titanium tantalum nitride TiTaN (P4/nmm) / r²SCAN / mass density 10.62 g/cm³ / decomposition energy ΔEd (compound minus competing phases) 58 meV atom⁻¹ / crystal binding energy relative to isolated atoms 7.06 eV atom⁻¹ / DOS(EF) 0.40 per eV per atom
HgBeSe2 (I-42d) / r2SCAN+rVV10 / mass density 6.92 g/cm³ / decomposition energy ΔEd (compound minus competing phases) 31 meV atom⁻¹ / crystal binding energy relative to isolated atoms 3.08 eV atom⁻¹
CdAl2GeN4 (I-42m) / r²SCAN / mass density 5.25 g/cm³ / decomposition energy ΔEd (compound minus competing phases) 59 meV atom⁻¹ / crystal binding energy relative to isolated atoms 4.72 eV atom⁻¹
titanium vanadium carbide Ti₂V₂C₃ (C2/m) / r2SCAN+rVV10 / mass density 5.18 g/cm³ / decomposition energy ΔEd (compound minus competing phases) -4 meV atom⁻¹ / crystal binding energy relative to isolated atoms 6.96 eV atom⁻¹ / DOS(EF) 0.38 per eV per atom
Ba5PbTa36O96 (C2) / r²SCAN / mass density 8.21 g/cm³ / decomposition energy ΔEd (compound minus competing phases) 7 meV atom⁻¹ / crystal binding energy relative to isolated atoms 7.27 eV atom⁻¹
barium copper tin telluride Ba₁₅CuSn₈Te₂₄ (P1) / HSEsol / mass density 5.37 g/cm³ / decomposition energy ΔEd (compound minus competing phases) 86 meV atom⁻¹
barium lanthanum palladium antimonide BaLaPd₂Sb₂ (P3̄m1) / r2SCAN+rVV10 / mass density 7.38 g/cm³ / decomposition energy ΔEd (compound minus competing phases) -20 meV atom⁻¹ / crystal binding energy relative to isolated atoms 4.65 eV atom⁻¹ / DOS(EF) 0.27 per eV per atom
Ag2CdGeS4 (I-4) / r²SCAN / mass density 4.76 g/cm³ / decomposition energy ΔEd (compound minus competing phases) -9 meV atom⁻¹ / crystal binding energy relative to isolated atoms 3.24 eV atom⁻¹ [experiment: Ag2CdGeS4 (orthorhombic, Pmn2_1, Pmn21): density 4.8334 g/cm³ (X-ray density)]
HgIn4Te3 (P-43m) / r2SCAN+rVV10 / mass density 5.78 g/cm³ / decomposition energy ΔEd (compound minus competing phases) 127 meV atom⁻¹ / crystal binding energy relative to isolated atoms 2.56 eV atom⁻¹ / DOS(EF) 0.01 per eV per atom
Zn₇AuO₁₆ (P1̄) / r²SCAN / mass density 6.27 g/cm³ / decomposition energy ΔEd (compound minus competing phases) 297 meV atom⁻¹ / crystal binding energy relative to isolated atoms 3.15 eV atom⁻¹
Nb-Au compound Nb₂Au (I4/mmm) / r²SCAN / mass density 11.82 g/cm³ / decomposition energy ΔEd (compound minus competing phases) 199 meV atom⁻¹ / crystal binding energy relative to isolated atoms 5.40 eV atom⁻¹ / DOS(EF) 1.08 per eV per atom
kesterite SnZnCuAgSe₄ / r2SCAN+rVV10 / mass density 5.72 g/cm³ / decomposition energy ΔEd (compound minus competing phases) 16 meV atom⁻¹ / crystal binding energy relative to isolated atoms 3.32 eV atom⁻¹